[r2SCAN] Sc2AuAg3 (#99), W substitutional on Sc (next to 9 Ag and 1 Au), site fraction 1/8: ΔE_sub = 3.94 eV
[SOGGA11] Sr2Y2Au2Se3S3 (#6): cell volume per atom = 25.8 Å³ per atom
[PBEsol] SrO3 (Aea2), (100) surface, 11.7 Å film: computed lowest direct band-gap energy E_dir = 2.221 eV
[MS-B86bl] Au2SnSb (#160), (11-20) facet, 8.3 Å thick: work function φ = 4.17 eV
[DSH] MgZn2O3 (Amm2), Cu substituting for Zn (site 3 of 4), 1 in 8: total magnetization of the cell = 1 μ_B, maximum spin magnetic moment on a single atom = 0.866 μ_B
[HSE06] Zr3TiN4 (I4/mmm), (100) surface, 11.2 Å film: computed energy band gap = 0.00 eV
[HSE06] MnPtSe4 (C2/m), sheet, 1 layer (remark: not the ground state; doubtful: it includes the strain energy of another functional's geometry): E_form = -0.48 eV per atom
[PBEsol] In2Te3 (R-3c), (0001) surface, 10.0 Å film: E_vac − E_CBM = 5.30 eV
[r²SCAN+rVV10] Sc2CoSnO6 (#146): computed maximum bandgap in the neighbourhood of the Fermi energy = 1.728 eV, computed E_LUMO − E_HOMO = 1.728 eV
[LAK] pyrite-type SiN2, As substitutional on Si, site fraction 1/8: total magnetization of the cell = 0.997 μ_B, maximum spin magnetic moment on a single atom = 0.248 μ_B
[PBEsol] YRhZn2Cd2 (#44) (remark: doubtful: the cell is unstable against strain in DFT): bulk modulus K = 107 GPa
[PBEsol] ScZr7 (#71), (010) facet, 9.8 Å thick: work function φ = 3.51 eV